BaSbBr (P21/m)
functional: r2SCAN+rVV10
magnetic moment: 0.00 μB per atom